First-principles data

Compound; Symmetry; Case; Functional; Remark; Result
BaMg₂Si₂; I4/mmm; (100)-oriented surface, film thickness 11.5 Å; DFT (r2SCAN); -; "⟨d_NN⟩ 2.742 angstrom; z_max − z_min of the slab's atomic positions 9.358 angstrom; smallest interatomic separation 2.384 angstrom"
AgInSn; R3m; (11-20)-oriented surface, film thickness 8.4 Å; hybrid DFT (HSE06); doubtful: it includes the strain energy of another functional's geometry; surface formation energy 0.29 J/m^2
MnRu3In4Sn4; P4; -; BEEF-vdW; -; magnetization M 0.21 Bohr magnetons per atom
Hf₂Se₄Te₂Zr; Cm; two-dimensional structure, 1 ML; HSE06+D3; -; "⟨d_NN⟩ 2.707 angstrom; thickness d from the bottommost to the topmost atom 3.376 angstrom; unit-cell edge length a 3.841 angstrom; unit cell dimension b 19.85 angstrom"
Ca2Pd2Ga; C2/c; (100) surface, 19.1 Å film; BEEF-vdW; -; density of electronic states g(E) within roughly 0.2 eV on either side of the Fermi level 0.451 states/eV per atom
AgCl₆CsSn; P312; (11-20)-oriented surface, film thickness 10.2 Å; DFT (LDA); -; E_vac − E_CBM 5.19 eV
AuBaSbTe₃; P2₁/m; arsenic incorporated on the tellurium sublattice (next to 1 Au and 2 Sb), 1 in every 12 substituted; DFT (r2SCAN); -; substitution energy E_sub 0.63 eV
CoFe₄; P-3m1; (0001)-oriented surface, film thickness 19.2 Å; DFT (PBEsol); -; "⟨d_NN⟩ 2.350 angstrom; z_max − z_min of the slab's atomic positions 17.22 angstrom; smallest interatomic separation 2.323 angstrom"